First-principles data

PBE0-D3(BJ) run on gaseous WH6 finished: shortest W-H bond length (center to ligand) = 1.651 Å, r_max(W–H), central atom to ligand = 1.699 Å, IAO partial charge of the central W atom = 0.66 e, Bader charge of the central W atom = 1.69 e